{"compound": "BiSbB6O12", "space_group": "P2", "method": "r²SCANh", "E_form [eV atom⁻¹]": -2.30}
{"compound": "Be3TeO6", "space_group": "R-3", "method": "DFT (r2SCAN)", "E_form [eV atom⁻¹]": -1.96}
{"compound": "Hg2SiSe4", "space_group": "I-42m", "method": "DFT (r2SCAN)", "E_form [eV atom⁻¹]": -0.37}
{"compound": "YbCo2Al9", "space_group": "P6/mmm", "method": "DFT (r2SCAN)", "E_form [eV atom⁻¹]": -0.36}
{"compound": "double perovskite barium magnesium tungstate", "method": "r²SCANh", "E_form [eV atom⁻¹]": -3.00}
{"compound": "germanium(II) sulfide", "space_group": "P6_3mc", "method": "HSE06+D3", "E_form [eV atom⁻¹]": -0.17, "lab value": "GeS (Pnma): formation enthalpy -0.358 eV/atom (298 K)"}
{"compound": "NaF3", "space_group": "P-3", "method": "DFT (r2SCAN)", "E_form [eV atom⁻¹]": -1.48}
{"compound": "CaNb4O8", "space_group": "Cm", "method": "DFT (r2SCAN)", "E_form [eV atom⁻¹]": -2.88}